1. GaIr₂Ca₂ (C2/c, monoclinic): r²SCAN ρλ along the worst axis 30.1 ×10⁻¹⁶ Ω m²
2. RuScLaGe₂ (I4̄m2, tetragonal): r²SCAN volume 20 Å³/atom
3. IrRhCr₂ (Cmmm, orthorhombic): r²SCAN electron occupation of the 3d subshell per chromium atom 4.9, mean energy of the filled chromium 3d states measured from the Fermi level -2.01 eV, electron occupation of the 4d subshell per rhodium atom 8.3, mean energy of the filled rhodium 4d states measured from the Fermi level -2.86 eV, electron occupation of the 5d subshell per iridium atom 8.0, mean energy of the filled iridium 5d states measured from the Fermi level -3.22 eV
4. ZnScInSe3 (Cmcm): r²SCAN+rVV10 bulk modulus B0 36 GPa
5. TcAg₂F₈ (C2/m, monoclinic): HSE06 computed electronic band gap 0.0 eV
6. PbInFr (P4/nmm, tetragonal): r²SCAN average QTAIM atomic volume of Fr 49.6 Å3, average QTAIM atomic volume of In 30.5 Å3, average QTAIM atomic volume of Pb 44.6 Å3
7. La3Co2O9 (Cc): r²SCAN+U volume 12 Å³/atom
8. Sn₂Ag₃Ca₂ (C2/m, monoclinic): r²SCAN absorptive part of the interband relative permittivity at 0.5 eV 43, absorptive part of the interband relative permittivity at 0.75 eV 25, absorptive part of the interband relative permittivity at 1 eV 24, absorptive part of the interband relative permittivity at 1.25 eV 24, absorptive part of the interband relative permittivity at 1.5 eV 27, absorptive part of the interband relative permittivity at 2 eV 18